First-principles data

Compound & Space group & Theory & Result \\
\hline
Cr3N2 & R-3c & DFT-r2SCAN & bare conduction-electron plasma energy E_p 2.15 eV; energy of the lowest plasmon mode 13.89 eV; solar absorptance α_s (opaque) 45 %; luminous transmittance T_lum for a 10 nm thin film 22 %; average interband contribution to Im(ε) in the 800–2500 nm range 34 \\
SrPd3Si & P4/nmm & DFT-r2SCAN & bare conduction-electron plasma energy E_p 3.59 eV; smallest principal Drude plasma energy ħω_p 3.24 eV; energy of the lowest plasmon mode 11.57 eV; Q_LSP (−ε′/ε″) at 633 nm 0.16; solar absorptance α_s (opaque) 42 %; luminous transmittance T_lum for a 10 nm thin film 28 % \\
Hf4ZnN2 & Cmcm, #63 & DFT-r2SCAN & bare conduction-electron plasma energy E_p 3.61 eV; smallest principal Drude plasma energy ħω_p 2.86 eV; energy of the lowest plasmon mode 17.73 eV; solar absorptance α_s (opaque) 48 %; luminous transmittance T_lum for a 10 nm thin film 28 %; bandwidth of hyperbolic dispersion 0.00 eV \\
TiAlSb & I4/mmm & DFT-r2SCAN & bare conduction-electron plasma energy E_p 3.81 eV; smallest principal Drude plasma energy ħω_p 2.03 eV; energy of the lowest plasmon mode 16.88 eV; solar absorptance α_s (opaque) 49 %; luminous transmittance T_lum for a 10 nm thin film 30 %; bandwidth of hyperbolic dispersion 0.00 eV \\
YNi2RuGa4 & R-3m, #166 & DFT-r2SCAN & bare conduction-electron plasma energy E_p 4.04 eV; smallest principal Drude plasma energy ħω_p 2.43 eV; energy of the lowest plasmon mode 16.15 eV; Q_LSP (−ε′/ε″) at 633 nm 0.09; solar absorptance α_s (opaque) 46 %; luminous transmittance T_lum for a 10 nm thin film 29 % \\
ScTi5Fe6 & Immm, #71 & DFT-r2SCAN & bare conduction-electron plasma energy E_p 4.05 eV; smallest principal Drude plasma energy ħω_p 3.82 eV; energy of the lowest plasmon mode 10.22 eV; solar absorptance α_s (opaque) 45 %; luminous transmittance T_lum for a 10 nm thin film 11 %; bandwidth of hyperbolic dispersion 0.00 eV \\
Nb6VCr & I4/mmm, #139 & DFT-r2SCAN & bare conduction-electron plasma energy E_p 5.42 eV; smallest principal Drude plasma energy ħω_p 4.42 eV; energy of the lowest plasmon mode 11.12 eV; Q_LSP (−ε′/ε″) at 633 nm 0.16; solar absorptance α_s (opaque) 32 %; luminous transmittance T_lum for a 10 nm thin film 17 % \\
ScHfCo2Al4 & Amm2 & DFT-r2SCAN & bare conduction-electron plasma energy E_p 3.70 eV; smallest principal Drude plasma energy ħω_p 2.95 eV; energy of the lowest plasmon mode 16.69 eV; solar absorptance α_s (opaque) 44 %; luminous transmittance T_lum for a 10 nm thin film 22 %; bandwidth of hyperbolic dispersion 0.00 eV \\
TaIr2Cu & I4/mmm, #139 & DFT-r2SCAN & bare conduction-electron plasma energy E_p 5.76 eV; smallest principal Drude plasma energy ħω_p 4.78 eV; energy of the lowest plasmon mode 15.87 eV; solar absorptance α_s (opaque) 41 %; luminous transmittance T_lum for a 10 nm thin film 28 %; bandwidth of hyperbolic dispersion 0.00 eV \\
Pd4AgS & C2/c, #15 & DFT-r2SCAN & bare conduction-electron plasma energy E_p 3.61 eV; smallest principal Drude plasma energy ħω_p 3.53 eV; Q_LSP (−ε′/ε″) at 633 nm 0.01; solar absorptance α_s (opaque) 43 %; luminous transmittance T_lum for a 10 nm thin film 25 %; bandwidth of hyperbolic dispersion 0.00 eV \\
La2PdCuGe4 & Amm2, #38 & DFT-r2SCAN & bare conduction-electron plasma energy E_p 3.29 eV; smallest principal Drude plasma energy ħω_p 2.57 eV; energy of the lowest plasmon mode 13.92 eV; Q_LSP (−ε′/ε″) at 633 nm 0.06; solar absorptance α_s (opaque) 42 %; luminous transmittance T_lum for a 10 nm thin film 27 % \\
CaCu6O8 & Fm-3m, #225 & DFT-r2SCAN & bare conduction-electron plasma energy E_p 1.46 eV; solar absorptance α_s (opaque) 70 %; luminous transmittance T_lum for a 10 nm thin film 66 %; average interband contribution to Im(ε) in the 800–2500 nm range 10 \\
HfNbGe2Sb2 & P4mm, #99 & DFT-r2SCAN & bare conduction-electron plasma energy E_p 3.18 eV; smallest principal Drude plasma energy ħω_p 1.73 eV; energy of the lowest plasmon mode 18.26 eV; solar absorptance α_s (opaque) 50 %; luminous transmittance T_lum for a 10 nm thin film 17 %; bandwidth of hyperbolic dispersion 0.00 eV \\
NiBi3Te & P21/m, #11 & r²SCAN+rVV10 & bare conduction-electron plasma energy E_p 3.35 eV; smallest principal Drude plasma energy ħω_p 1.93 eV; energy of the lowest plasmon mode 15.93 eV; solar absorptance α_s (opaque) 43 %; luminous transmittance T_lum for a 10 nm thin film 17 %; bandwidth of hyperbolic dispersion 0.00 eV \\
LaPd2Zn4 & P42/mnm, #136 & DFT-r2SCAN & bare conduction-electron plasma energy E_p 4.58 eV; smallest principal Drude plasma energy ħω_p 4.02 eV; energy of the lowest plasmon mode 11.92 eV; Q_LSP (−ε′/ε″) at 633 nm 0.25; solar absorptance α_s (opaque) 38 %; luminous transmittance T_lum for a 10 nm thin film 26 % \\
ordered CuGeAs0.5P1.5 & C2, #5 & DFT-r2SCAN & bare conduction-electron plasma energy E_p 4.16 eV; smallest principal Drude plasma energy ħω_p 4.10 eV; energy of the lowest plasmon mode 18.00 eV; solar absorptance α_s (opaque) 53 %; luminous transmittance T_lum for a 10 nm thin film 64 %; bandwidth of hyperbolic dispersion 0.00 eV \\
Ti10Ga3Sb3 & P-62m, #189 & DFT-r2SCAN & bare conduction-electron plasma energy E_p 2.14 eV; smallest principal Drude plasma energy ħω_p 1.81 eV; energy of the lowest plasmon mode 17.31 eV; Q_LSP (−ε′/ε″) at 633 nm 0.07; solar absorptance α_s (opaque) 46 %; luminous transmittance T_lum for a 10 nm thin film 27 % \\
Pd8AuGa2 & C2/m & DFT-r2SCAN & bare conduction-electron plasma energy E_p 4.66 eV; smallest principal Drude plasma energy ħω_p 4.17 eV; Q_LSP (−ε′/ε″) at 633 nm 0.50; solar absorptance α_s (opaque) 34 %; luminous transmittance T_lum for a 10 nm thin film 27 %; bandwidth of hyperbolic dispersion 0.00 eV \\
ScNiRu2Ga4 & R-3m, #166 & DFT-r2SCAN & bare conduction-electron plasma energy E_p 3.31 eV; smallest principal Drude plasma energy ħω_p 2.47 eV; energy of the lowest plasmon mode 18.05 eV; Q_LSP (−ε′/ε″) at 633 nm 0.09; solar absorptance α_s (opaque) 41 %; luminous transmittance T_lum for a 10 nm thin film 21 % \\
La2Pd9Al & Cmmm & DFT-r2SCAN & bare conduction-electron plasma energy E_p 3.64 eV; smallest principal Drude plasma energy ħω_p 3.10 eV; energy of the lowest plasmon mode 9.45 eV; Q_LSP (−ε′/ε″) at 633 nm 0.21; solar absorptance α_s (opaque) 40 %; luminous transmittance T_lum for a 10 nm thin film 23 % \\
Y6SbP3Se2 & C2/m, #12 & DFT-r2SCAN & bare conduction-electron plasma energy E_p 3.92 eV; smallest principal Drude plasma energy ħω_p 3.55 eV; energy of the lowest plasmon mode 16.29 eV; solar absorptance α_s (opaque) 64 %; luminous transmittance T_lum for a 10 nm thin film 57 %; bandwidth of hyperbolic dispersion 0.00 eV \\
MgZr2Sn & I4/mmm, #139 & DFT-r2SCAN & bare conduction-electron plasma energy E_p 4.00 eV; smallest principal Drude plasma energy ħω_p 2.42 eV; energy of the lowest plasmon mode 15.69 eV; solar absorptance α_s (opaque) 47 %; luminous transmittance T_lum for a 10 nm thin film 26 %; bandwidth of hyperbolic dispersion 0.00 eV \\
Sm3TiSb5 & P63/mcm, #193 & r²SCAN+rVV10 & bare conduction-electron plasma energy E_p 3.30 eV; smallest principal Drude plasma energy ħω_p 2.14 eV; energy of the lowest plasmon mode 15.46 eV; solar absorptance α_s (opaque) 47 %; luminous transmittance T_lum for a 10 nm thin film 24 %; bandwidth of hyperbolic dispersion 0.00 eV \\
La3Y2NbN6 & C2/m, #12 & DFT-r2SCAN & bare conduction-electron plasma energy E_p 4.06 eV; smallest principal Drude plasma energy ħω_p 3.96 eV; energy of the lowest plasmon mode 1.59 eV; width Δ(ħω) of the transparency band above the plasmon 0.00 eV; solar absorptance α_s (opaque) 59 %; luminous transmittance T_lum for a 10 nm thin film 66 % \\
Yb2Pb & P63/mmc, #194 & DFT-r2SCAN & bare conduction-electron plasma energy E_p 1.71 eV; energy of the lowest plasmon mode 11.94 eV; solar absorptance α_s (opaque) 48 %; luminous transmittance T_lum for a 10 nm thin film 18 %; bandwidth of hyperbolic dispersion 0.00 eV; average interband contribution to Im(ε) in the 800–2500 nm range 26 \\
LaAg2Zn9 & R-3m, #166 & DFT-r2SCAN & bare conduction-electron plasma energy E_p 4.13 eV; smallest principal Drude plasma energy ħω_p 3.67 eV; energy of the lowest plasmon mode 11.98 eV; Q_LSP (−ε′/ε″) at 633 nm 0.20; solar absorptance α_s (opaque) 34 %; luminous transmittance T_lum for a 10 nm thin film 12 % \\
LaPtCuAl5 & Imm2 & DFT-r2SCAN & bare conduction-electron plasma energy E_p 4.45 eV; smallest principal Drude plasma energy ħω_p 4.09 eV; energy of the lowest plasmon mode 14.64 eV; solar absorptance α_s (opaque) 40 %; luminous transmittance T_lum for a 10 nm thin film 15 %; bandwidth of hyperbolic dispersion 0.00 eV \\
TiPtAl & P-62m, #189 & DFT-r2SCAN & bare conduction-electron plasma energy E_p 2.64 eV; smallest principal Drude plasma energy ħω_p 0.76 eV; energy of the lowest plasmon mode 14.54 eV; Q_LSP (−ε′/ε″) at 633 nm 0.01; solar absorptance α_s (opaque) 42 %; luminous transmittance T_lum for a 10 nm thin film 19 % \\
Sc6GeSe3S2 & C2/m, #12 & DFT-r2SCAN & bare conduction-electron plasma energy E_p 3.95 eV; smallest principal Drude plasma energy ħω_p 3.32 eV; energy of the lowest plasmon mode 18.40 eV; solar absorptance α_s (opaque) 53 %; luminous transmittance T_lum for a 10 nm thin film 52 %; bandwidth of hyperbolic dispersion 0.00 eV \\
La6Co2Pt & P-31m, #162 & r²SCAN+rVV10 & bare conduction-electron plasma energy E_p 3.14 eV; smallest principal Drude plasma energy ħω_p 3.07 eV; energy of the lowest plasmon mode 10.59 eV; Q_LSP (−ε′/ε″) at 633 nm 0.23; solar absorptance α_s (opaque) 40 %; luminous transmittance T_lum for a 10 nm thin film 28 % \\
Zr3Pd2PtGa3 & P-6, #174 & DFT-r2SCAN & bare conduction-electron plasma energy E_p 1.61 eV; smallest principal Drude plasma energy ħω_p 1.07 eV; energy of the lowest plasmon mode 15.08 eV; solar absorptance α_s (opaque) 45 %; luminous transmittance T_lum for a 10 nm thin film 17 %; bandwidth of hyperbolic dispersion 0.00 eV \\
LiRhH3 & Pm-3m, #221 & DFT-r2SCAN & bare conduction-electron plasma energy E_p 6.55 eV; energy of the lowest plasmon mode 3.91 eV; width Δ(ħω) of the transparency band above the plasmon 0.00 eV; Q_LSP (−ε′/ε″) at 633 nm 0.93; solar absorptance α_s (opaque) 31 %; luminous transmittance T_lum for a 10 nm thin film 56 % \\